First-principles data

compound & symmetry & system & theory & surface energy per unit area [J/m²] \\
\hline
CoLaAs$_2$ & P4/nmm, tetragonal & (100)-oriented surface, film thickness 11.7 Å & PET-OMat-S (machine-learned potential) & 0.8 \\